Ag3AsO4 (space group P-1), neutral Ag vacancy (site 1 of 4), 32-atom cell, from the pure elements / PBEsol / formation energy: 0.3 eV